Simulation summary

crystal & space group & system & method & remark & result \\
\hline
trigonal Ti$_3$MoRh$_2$ & P$\bar{3}$m1 & (10$\bar{1}$0) facet, film 11.3 angstroms in thickness & AM05 & - & work function 3.17 eV \\
Pt2Ge & P31m & Ga substituting for Pt (11-fold site), 1 in 18 & GGA-PBEsol & - & substitution energy 0.06 eV \\
rhombohedral Ti$_2$Pt$_3$Cu$_3$ & R32 & - & GGA-PBEsol & - & elastic constant C33 312.9 GPa; elastic constant C44 61.03 GPa; Poisson's ratio (Hill average) 0.350; longitudinal speed of sound in a polycrystal 4.555 km/s; transverse speed of sound in a polycrystal 2.189 km/s; elastic Debye temperature 303.7 K \\
orthorhombic Ba$_3$Pb$_5$ & Cmcm & As atom occupying a Pb lattice site (11-fold site), substituted fraction x = 1/20 & r²SCAN & - & lattice constant a 11.16 Å; lattice constant b 9.196 Å; lattice constant c 11.54 Å; mean distance from the doped site to its 11 nearest neighbours 3.543 Å; change in volume per atom -0.967 % \\
Mg2SeIBr & C2/m & - & PET-OMAD-S+D3(BJ) (machine-learned potential) & - & shear modulus (Hill average) 17.76 GPa; Young's modulus (Hill average) 44.78 GPa; highest zone-centre vibration of the computed cell 321.8 cm⁻¹; energy of mixing from Mg2SeI2 and Mg2SeBr2 in the P-3m1 structure 0.350 meV/atom; Poisson's ratio (Hill average) 0.261 \\
trigonal Hf$_3$VAl$_2$C$_2$ & P3m1 & neutral Al monovacancy (next to 6 Al and 6 Hf), 32-atom supercell & MS0 & doubtful & net spin moment of the cell 2.959 μB \\
orthorhombic PuOsB$_4$ & Cmmm & - & r²SCAN & not the ground state & magnetic moment 0.78 μB per atom \\
Pb3Sn3S2Se4 & P-3m1 & (10-10) surface, 3.6 Å film & LDA & doubtful: it includes the strain energy of another functional's geometry & surface energy 0.57 J/m² \\
monoclinic Cu$_8$In$_3$Sn & Cm & neutral In monovacancy (next to 12 Cu, 1 In and 3 Sn), 36-atom supercell & r²SCAN & - & mean outward shift of the defect site's first shell of neighbours -0.069 Å; largest shift of a host atom 0.463 Å \\
Na2Li2PbSb2 & R-3m & (0001) surface, 8.4 Å film & r²SCAN & - & ionization energy 2.68 eV \\
tetragonal Rb$_4$KF$_5$ & I4/m & - & GGA-PBEsol & without LO-TO splitting & highest zone-center phonon 204 cm⁻¹ \\
NbReS4 & P-1 & Bi substituting for Nb, 1 in 6 & rev-vdW-DF2 & - & density of states within about 0.4 eV of the Fermi level 0.333 states/eV per atom \\
hexagonal Y$_2$IrGa$_3$ & P6$_3$/mmc & - & MACE-MPA-0 (machine-learned potential) & - & elastic constant C44 64.05 GPa; Poisson's ratio (Hill average) 0.287; longitudinal speed of sound in a polycrystal 4.510 km/s; transverse speed of sound in a polycrystal 2.463 km/s; elastic Debye temperature 308.5 K \\
orthorhombic CrPt$_5$ & Cmmm & (010) facet, film 17.5 angstroms in thickness & HISS & - & magnetic moment 0.88 μB per atom \\
orthorhombic La$_2$Pd$_2$Pt$_2$AgGa$_3$ & I2$_1$2$_1$2$_1$ & - & PET-OMat-S (machine-learned potential) & - & volume 20.2 Å³ per atom \\
La6CoZn2 & P-62m & Au substituting for Zn, 1 in 6 & GGA-PBEsol & - & density of states within about 0.4 eV of the Fermi level 1.174 states/eV per atom \\
tetragonal Ta$_2$MoRh$_9$ & P4/mmm & neutral Rh monovacancy (site 4 of 4), 48-atom supercell & r²SCAN & - & mean outward shift of the defect site's first shell of neighbours -0.046 Å; largest shift of a host atom 0.101 Å \\
tetragonal SrZnSb$_2$ & I4/mmm & (100) facet, film 8.7 angstroms in thickness & HSE & - & computed smallest direct gap 0.228 eV \\
La2AuSb4 & P-4m2 & neutral Au vacancy, 28-atom cell & r²SCAN & - & density of states within about 0.4 eV of the Fermi level 0.437 states/eV per atom \\
CaZn2AlSi & - & (100) film, about 12 Å thick ({100} on the underlying tetragonal axes), with Sr for the outermost Ca & HSEsol+SOC & - & work function 3.75 eV \\
tetragonal Pt$_3$In & I4/mmm & - & HSE & doubtful: it includes the strain energy of another functional's geometry & formation energy -0.45 eV per atom \\
Nb6RuAu & Pm-3 & Li substituting for Au, 1 in 4 & HSE & - & substitution energy 2.03 eV \\
triclinic Cd$_6$SeTe$_5$ & P1 & I atom occupying a Se lattice site, substituted fraction x = 1/4 & vdW-DF & doubtful: the result may owe much to the strain of another method's geometry & computed widest gap near the Fermi level 0.679 eV; computed gap between filled and empty levels 0.000 eV \\
tetragonal UAsS & P4/nmm & neutral S monovacancy, 24 atoms per supercell, pure elements as reference & LDA & - & formation energy 5.08 eV \\